DFT results

ordered Sc<sub>0.5</sub>In<sub>0.5</sub>N [R-3m], ε = -4.5% along [0001], all other strain components zero | DFT-PBEsol | E<sub>strain</sub> 27.94 meV per atom | tension-positive uniaxial stress -17.12 GPa
B2 ScRu [Pm-3m], +2% biaxial strain in the (111) plane | DFT-PBEsol | DOS near E<sub>F</sub> (about ±0.2 eV) 0.925 states/eV per atom | average band velocity magnitude at E<sub>F</sub> 5.094 10⁵ m/s | E<sub>strain</sub> 8.118 meV per atom | mean in-plane normal stress in the tension-positive convention 4.130 GPa
Ga5AlAs6 [P3m1] | PET-OMAD-S (machine-learned potential) | mean atomic volume 22.8 Å3/atom
Ga<sub>3</sub>Al<sub>3</sub>PSb<sub>5</sub> [P3m1] | DFT (LDA) | mean atomic volume 26.9 Å3/atom